Simulation summary

Ca2SnTe3(11-20) surface (space group P-3m1), 8.9-Å-thick slab | HISS | ionization potential (IP) 4.83 eV
GaAl2N2P (space group P1), Sn atom occupying an Al lattice site (site 3 of 4), site fraction 1/8 | PBEsol | ΔE_sub 2.85 eV
La3Pt3InGaSn (space group Pm) | r²SCAN | incompressibility 97 GPa
Hf5Zr2C3N4 (space group Cm), Sn atom occupying a Zr lattice site (next to 3 C and 3 N), site fraction 1/6 | r²SCAN | length of lattice vector a 5.630 angstrom | b lattice parameter 3.251 angstrom | c 18.70 angstrom | average distance from the dopant site to its 6 nearest neighbors 2.319 angstrom | per-atom volume change ΔV/V_0 0.205 %
BaZnBiSb(100) surface (space group I4/mmm), 9.1-Å-thick slab | PBEsol | γ_surf 0.49 J/m^2
SrAuSi (space group P3m1), neutral Au monovacancy, 54-atom supercell | HSE06 | near-Fermi-level density of states (DOS, window half-width ≈ 0.4 eV) 0.458 states/eV per atom
Hf3Zn3N (space group Fd-3m), Ag atom occupying a Zn lattice site (6-fold site), site fraction 1/12 | r2SCAN+D3(BJ) (remark: doubtful: it includes the strain energy of another functional's geometry) | ΔE_sub 0.46 eV
hexagonal WSi2, Co atom occupying a Si lattice site, site fraction 1/18 | r²SCAN | ΔE_sub 0.39 eV
Li2CdGe (space group Fm-3m), neutral Ge monovacancy, 32-atom supercell | r²SCAN | average outward displacement of the defect's nearest neighbors 0.004 angstrom | maximum change in position of a host atom 0.082 angstrom
Zr3Nb2MoN6 (space group P-6m2) | BEEF-vdW | near-Fermi-level density of states (DOS, window half-width ≈ 0.4 eV) 0.454 states/eV per atom
CaIn2Ge2 (space group P-3m1), (11-20) surface, 4.4 Å film | HSE06 | ionization potential (IP) 4.51 eV
Cd4ZnTe5 (space group I-4), (100) surface, 20.2 Å film | N12-SX | calculated E_gap 1.57 eV; vs measured: Cd0.8Zn0.2Te (alloy, F-43m): optical gap 1.57 eV (300 K, transmission cut-on energy, optical transmission)
Ru3CuNiAl5 (space group Pm) | PET-OMat-S (machine-learned potential) | mean atomic volume 13.2 Å^3/atom
M-YNbO4, Sr atom occupying an Y lattice site, site fraction 1/8 | r²SCAN | calculated largest energy gap near the Fermi level 4.241 eV | calculated HOMO-LUMO gap 0.000 eV; vs measured: undoped YNbO4 (C2/c): optical gap 4.4 eV (luminescence excitation spectrum)
Cu5P2(010) surface (space group Ibam), 11.1-Å-thick slab | PBEsol | near-Fermi-level density of states (DOS, window half-width ≈ 0.2 eV) 0.309 states/eV per atom
Ni8Ge3Si (space group Imm2), neutral Ni monovacancy (site 1 of 5), 36-atom simulation cell, with respect to the elemental phases | PBEsol | E_form 0.08 eV